First-principles data

When the reaction O-SiHCl2* + OH → O-SiHCl(OH)* + Cl (ligand's substitution by a radical; following O-H* + SiHCl3 → O-SiHCl2* + HCl; the grafted Si is bonded to one O of the surface) on α-cristobalite SiO2(101) with 4.9 single silanols per nm² (1.63 nm² cell) is calculated with RPBE//r2SCAN+rVV10 (remark: not checked against measurements), the reaction energy (from the separated reactants to the separated products) is -0.97 eV, the reaction energy (from the separated reactants to the adsorbed products, before desorption) is -1.03 eV and the desorption energy of the gaseous product is 0.06 eV.

When the reaction SiH2Cl* → SiHCl* + H* (decomposition of an adsorbed fragment; the group's H moves to a surface Ge atom that is three or more bonds from its site, and its Si atom bonds to a surface Ge atom that is two bonds from its site) at the two atoms of one dimer (Ge-SiH2Cl and Ge-Cl) on clean Ge(001)-(2×1) apart from the reaction site (2.56 nm² cell) is calculated with RPBE//r2SCAN+rVV10 (remark: not checked against measurements; a state with two lone dangling bonds may have a lower, spin-polarized form; other bonds change too; the reference surface relaxed to a lower form), the reaction energy is 0.64 eV.

When HCOOH(ad) → COOH(ad) + H(ad) on Cp/Ru(0001) (Cp precoverage 1.3 × 10¹⁴ cm⁻²) (1.59 nm² cell) is calculated with optB88-vdW//rev-vdW-DF2 (remark: not checked against measurements), the reaction energy (each species adsorbed separately) is -0.76 eV.

When the reaction H2 → H* + H* (dissociative adsorption) on bare rutile TiO2(110) (1.15 nm² cell) is calculated with rev-vdW-DF2//r2SCAN+rVV10 (remark: not checked against measurements; a product with both H on O may be much lower; sensitive to the slab's thickness), the reaction energy (from the separated reactants to the product) is 0.44 eV.

When splitting of CCCHCO* into co-products CHCC* and CO* on the (100) face of rhodium is calculated with RPBE//rev-vdW-DF2 (remark: not checked against measurements), the reaction energy (each species adsorbed separately) is -0.41 eV.

When Al–acac bond scission in Al(acac)Cl₂* yielding AlCl₂* + acac* on Al-terminated NiAl(100) (acac: acetylacetonate) is calculated with rev-vdW-DF2 (remark: this method puts whole depositions too far uphill; an adsorbate has partly split), the reaction energy (each species adsorbed separately) is 0.47 eV.

When the reaction SiH2F* → SiHF* + H* on Si-terminated HfSi(210) (axes b < c < a) is calculated with rev-vdW-DF2 (remark: not checked against measurements), the reaction energy (each species adsorbed separately) is 0.11 eV.

We ran r2SCAN+rVV10 on the ligand transfer F* + BCl3 → Cl* + BFCl2, which hands Cl to a top Ga atom (originally bonded to 5 F; already with 1 Cl in place of as many F) on 5-coordinated surface site of GaF$_{3}$ (01$\bar{1}$2) (2.01 nm² cell) (remark: not checked against measurements; other bonds change too; the ligand ends on another atom) and found that its reaction energy (from the separated reactants to the separated products) is -0.98 eV and its desorption energy of the gaseous product is 0.20 eV.

We ran rev-vdW-DF2 on loss of N(CH$_{3}$)$_{2}$ from adsorbed Al(N(CH$_{3}$)$_{2}$)F, giving AlF* + N(CH$_{3}$)$_{2}$* on Al-terminated D023-ZrAl$_{3}$(110) (remark: this method puts whole depositions too far uphill) and found that its reaction energy (each species adsorbed separately) is 0.16 eV.

When the reaction TiCpCl3* + SiH3* → TiCpCl2* + SiH3Cl* on Si/Ti-terminated C54-TiSi2(131) (axes a < b < c) is calculated with rev-vdW-DF2 (remark: this method puts whole depositions too far uphill), the reaction energy (each species adsorbed separately) is -0.37 eV.

We ran RPBE//rev-vdW-DF2 on *CH$_{2}$CCHC → *CH$_{2}$CCC + *H on the Co/Si-terminated CoSi$_{2}$(110) facet (remark: not checked against measurements) and found that its reaction energy (each species adsorbed separately) is 0.57 eV.

When the reaction Cu(CH3)* → Cu* + CH3* on Al/Cu-terminated θ-CuAl2(101) is calculated with rev-vdW-DF2 (remark: this method puts whole depositions too far uphill), the reaction energy (each species adsorbed separately) is -0.26 eV.

We ran PBE0-D3(BJ) on r2SCAN+rVV10 geometries on the reaction P-O + CH3OH → P-OCH3 + H-O of one molecule with one P-O bond in BPSG with an atomic ratio B:P:Si = 3:2:14 (modeled as Si$_{28}$B$_{6}$P$_{4}$O$_{75}$) (mean over 3 typical bonds) (remark: the same calculation in r2SCAN+rVV10 missed its lab check on reaction energies; the glass is a bond-switching model) and found that its reaction energy (from the free gas and the empty glass, negative if favourable) is 0.13 eV.

When the reaction TiO(a) → Ti(a) + O(a) on TiN(100) with a mixed N/Ti termination is calculated with r2SCAN+rVV10//rev-vdW-DF2 (remark: this method puts whole depositions too far uphill), the reaction energy (each species adsorbed separately) is 2.25 eV.

We ran r2SCAN+rVV10 on the reaction O-H* + (O)2SiH2* → (O)3SiH* + H2 (later ligand exchange; following O-H* + SiH2Cl2 → O-SiH2Cl* + HCl and then O-H* + O-SiH2Cl* → (O)2SiH2* + HCl; the grafted Si is bonded to two O of the surface) on hydroxylated α-Al2O3(0001), with 15.3 bridging OH per nm² (1.37 nm² cell) (remark: not checked against measurements) and found that its reaction energy (to the separated products) is -0.22 eV, its reaction energy (to the adsorbed products, before desorption) is -0.29 eV and its desorption energy of the gaseous product is 0.07 eV.

When the reaction Al-O + HCl → Al-Cl + H-O of one molecule with one Al-O bond in Al$_{2}$SiO$_{5}$ in the amorphous state (at one 1.81 Å bond picked as typical, with the attacked Al bonded to 4 O, and the leaving O to 1 Si and 2 Al at angles of 112° and 122° to the bond) is calculated with PBE0-D3(BJ) on r2SCAN+rVV10 geometries (remark: the same calculation in r2SCAN+rVV10 missed its lab check on reaction energies; a learned potential made the glass; other bonds change too; the search is unsure in glasses with a metal), the reaction energy (from the free gas and the empty glass, negative if favourable) is 1.22 eV.

We ran r2SCAN+rVV10 on the etch step (*Ge)(*Si)(*SiH)GeH + H2O2(g) → (*Ge)(*SiH)GeH(OH) + *Si(OH) (H2O2 breaking the Ge-Si back bond) on Si$_{0.5}$Ge$_{0.5}$(100)-(2×1):H (one H per dimer atom) (at the Ge that starts bonded to H at 1.54, Si at 2.40, Si at 2.46 and Ge at 2.44 Å, whose 2.40 Å bond breaks, 1.22 nm² cell) (remark: not checked against measurements; one random arrangement of the alloy) and found that its reaction energy (from the separated reactants to the product) is -3.58 eV.

When the reaction TiCl2* → TiCl* + Cl* on Si/Ti-terminated Ti5Si3(0001) is calculated with RPBE//rev-vdW-DF2 (remark: this method puts whole depositions too far uphill; the program warned about an electronic state), the reaction energy (each species adsorbed separately) is -0.37 eV.

When the reaction MoO2(acac)2* → MoO2(CH3C(O)CHC(CH2)O)(acac)* + H* on Mo(321) (acac: acetylacetonate) is calculated with rev-vdW-DF2 (remark: this method puts whole depositions too far uphill), the reaction energy (each species adsorbed separately) is -1.48 eV.

When the reaction CH3N(C)CH(O)CHN(C)CH3* → CH3N(C)CHCHO* + CH3NC* on Co(0001) is calculated with rev-vdW-DF2 (remark: not checked against measurements), the reaction energy (each species adsorbed separately) is -0.29 eV.

When adsorbed CH$_{2}$C(C)CH splitting into adsorbed CH$_{2}$CC and CH on the η2-CuAl(001) slab (Al/Cu-terminated, axes b < c < a) is calculated with rev-vdW-DF2 (remark: not checked against measurements), the reaction energy (each species adsorbed separately) is -0.13 eV.

When the reaction SiCl3N(C(CH3)(NCH3))(CH3)* → SiCl2N(C(CH3)(NCH3))(CH3)* + Cl* on Ni/Si-terminated NiSi(010) (axes b < a < c) is calculated with optB88-vdW//rev-vdW-DF2 (remark: not checked against measurements; a lower, chelated state may have been missed), the reaction energy (each species adsorbed separately) is -1.15 eV.

When HI(ads) → H(ads) + I(ads) on Ir(111) at 13.6 nm⁻² F precoverage (1.03 nm² cell) is calculated with r2SCAN+rVV10//rev-vdW-DF2 (remark: not checked against measurements; an adsorbed state may be short-lived), the reaction energy (each species adsorbed separately) is -0.56 eV.

When the reaction Ge-S + H2S → Ge-SH + H-S of one molecule with one Ge-S bond in GeS$_{2}$ in the amorphous state (lowest found in a search over such bonds) is calculated with rev-vdW-DF2 on r2SCAN+rVV10 geometries (remark: the same calculation in r2SCAN+rVV10 missed its lab check on reaction energies; a learned potential made the glass; the attacked bond doesn't fully break), the reaction energy (from the free gas and the empty glass, negative if favourable) is -0.86 eV.

We ran r2SCAN on r2SCAN+rVV10 geometries on the reaction Ga-O + HBr → Ga-Br + H-O of one molecule with one Ga-O bond in amorphous InGaZnO4 (at one 1.91 Å bond picked for a low product, with the attacked Ga bonded to 5 O, and the leaving O to 3 Ga at angles of 125° and 131° to the bond) (remark: the same calculation in r2SCAN+rVV10 missed its lab check on reaction energies; a learned potential made the glass; other bonds change too; the search is unsure in glasses with a metal; the molecule falls apart with no barrier; includes a lasting rearrangement of the glass) and found that its reaction energy (from the free gas and the empty glass, negative if favourable) is -0.44 eV.

We ran r2SCAN+rVV10//rev-vdW-DF2 on the reaction Al(N(CH3)2)(dmap)* → Al(dmap)* + N(CH3)2* on Al-terminated Ni2Al3(10-11) (dmap: 1-dimethylamino-2-propoxide) (remark: this method puts whole depositions too far uphill) and found that its reaction energy (each species adsorbed separately) is 0.11 eV.

When HCN(ads) → CH(ads) + N(ads) on the Pt(111) surface is calculated with optB88-vdW//rev-vdW-DF2 (remark: not checked against measurements), the reaction energy (each species adsorbed separately) is -0.36 eV.

When SiI$_{3}$ transfer from adsorbed cyclo[CH(SiI$_{3}$)CHCHCHCH] to the Si-terminated (10$\bar{1}$1) surface of hexagonal MoSi$_{2}$ to leave adsorbed Cp is calculated with optB88-vdW//rev-vdW-DF2 (remark: not checked against measurements; the surface itself rearranges; an adsorbate has partly split), the reaction energy (each species adsorbed separately) is -0.22 eV.

When the reaction Si-O + HBr → Si-Br + H-O of one molecule with one Si-O bond in Si$_{4}$O$_{5}$N$_{2}$ in the amorphous state (mean over 3 typical bonds) is calculated with r2SCAN on r2SCAN+rVV10 geometries (remark: the same calculation in r2SCAN+rVV10 missed its lab check on reaction energies; a learned potential made the glass; at some sites the attacked bond doesn't fully break), the reaction energy (from the free gas and the empty glass, negative if favourable) is 2.08 eV.

When the ligand transfer F* + Sn(acac)2 → acac* + SnF(acac), which hands acac to a top Sn atom (originally bonded to 6 F) on (001) facet of SnF$_{4}$ (1.65 nm² cell) is calculated with HSE06-D3(BJ)//r2SCAN+rVV10 (remark: not checked against measurements), the reaction energy (from the separated reactants to the separated products) is -0.76 eV, the reaction energy (from the separated reactants to the adsorbed products, before desorption) is -1.55 eV and the desorption energy of the gaseous product is 0.79 eV.

We ran r2SCAN+rVV10 on the etch step *In + *OH + HBr(g) → *In-Br + H2O(g) (HBr turning OH into H2O) on hydroxylated bixbyite In$_{2}$O$_{3}$(111) with 3.4 bridging OH per nm² (1.78 nm² cell) (remark: not checked against measurements) and found that its reaction energy (from the separated reactants to the separated products) is -0.81 eV, its reaction energy (from the separated reactants to the separated products, at the best site found) is -1.27 eV and its reaction energy (from the separated reactants to the adsorbed products, before desorption) is -1.86 eV.

When the reaction OCFO* → CFO* + O* on Cu(111) is calculated with RPBE//rev-vdW-DF2 (remark: not checked against measurements), the reaction energy (each species adsorbed separately) is 1.50 eV.